* half-Heusler BiPtDy, +1% biaxial strain in the (001) plane, other dimensions held: r2SCAN (remark: doubtful: the cells may be in different spin or electronic states, so their differences needn't come from the stated change) near-Fermi-level density of states (DOS, window half-width ≈ 0.2 eV) 0.908 states/eV per atom, mean carrier speed at the Fermi energy 1.217 10⁵ m/s, spin polarization ratio near the Fermi energy -79.44 %, max. atomic spin moment m<sub>s</sub> 4.851 Bohr magnetons
* AgSe [F-43m, cubic]: PBE+D3(BJ) near-Fermi-level density of states (DOS, window half-width ≈ 0.2 eV) 0.896 states/eV per atom, mean carrier speed at the Fermi energy 5.016 10⁵ m/s
* ordered W<sub>0.5</sub>Mo<sub>0.5</sub>Ge<sub>0.5</sub>Si<sub>1.5</sub> [Cm, monoclinic], +1.5% uniaxial strain along [100]: PBEsol near-Fermi-level density of states (DOS, window half-width ≈ 0.2 eV) 0.131 states/eV per atom, E<sub>strain</sub> 4.218 meV per atom, tension-positive uniaxial stress 6.513 GPa
* ordered In<sub>0.5</sub>Ga<sub>0.5</sub>P<sub>0.5</sub>Sb<sub>0.5</sub> [P3m1, trigonal], on the lattice of InGaAsSb: PBEsol near-Fermi-level density of states (DOS, window half-width ≈ 0.2 eV) 0.149 states/eV per atom, mean carrier speed at the Fermi energy 3.197 10⁵ m/s
* SnCdTe<sub>2</sub> [P4mm, tetragonal]: r2SCAN+rVV10 near-Fermi-level density of states (DOS, window half-width ≈ 0.2 eV) 0.269 states/eV per atom, mean carrier speed at the Fermi energy 5.355 10⁵ m/s
* α-titanium(II) oxide: revPBE near-Fermi-level density of states (DOS, window half-width ≈ 0.2 eV) 0.386 states/eV per atom
* GaInGe [P6<sub>3</sub>/mmc, hexagonal]: PBE (remark: doubtful) near-Fermi-level density of states (DOS, window half-width ≈ 0.2 eV) 0.380 states/eV per atom
* 1T-niobium disulphide: PBE+D3(BJ) near-Fermi-level density of states (DOS, window half-width ≈ 0.2 eV) 0.548 states/eV per atom, mean carrier speed at the Fermi energy 4.778 10⁵ m/s, G<sub>H</sub> 40.75 GPa, Young's modulus (Voigt–Reuss–Hill average) 96.83 GPa, C<sub>11</sub> 173.9 GPa, C<sub>12</sub> 33.10 GPa
* MgCu2Zn2O5 [R3m]: WC near-Fermi-level density of states (DOS, window half-width ≈ 0.2 eV) 0.615 states/eV per atom
* thorium monosilicide [P6<sub>3</sub>/mmc, hexagonal], -1.5% uniaxial strain along [0001]: LDA near-Fermi-level density of states (DOS, window half-width ≈ 0.2 eV) 0.456 states/eV per atom, mean carrier speed at the Fermi energy 2.861 10⁵ m/s, E<sub>strain</sub> 4.229 meV per atom, tension-positive uniaxial stress -2.818 GPa
* gold [Fm-3m, cubic]: PBEsol near-Fermi-level density of states (DOS, window half-width ≈ 0.2 eV) 0.284 states/eV per atom, mean carrier speed at the Fermi energy 13.37 10⁵ m/s, G<sub>H</sub> 23.63 GPa, Young's modulus (Voigt–Reuss–Hill average) 67.82 GPa, C<sub>11</sub> 192.3 GPa, C<sub>12</sub> 166.0 GPa [measured: shear modulus = 27.8 GPa (298 K), Young's modulus = 78.5 GPa (fcc, hard-drawn metal), C11 = 192.3 GPa (fcc, 300 K), C12 = 157 GPa (fcc)]
* RuCu2Co2 [I4/mmm], on the lattice of RuRh2Co2: r2SCAN+rVV10 near-Fermi-level density of states (DOS, window half-width ≈ 0.2 eV) 1.007 states/eV per atom, spin polarization ratio near the Fermi energy -31.83 %, max. atomic spin moment m<sub>s</sub> 1.870 Bohr magnetons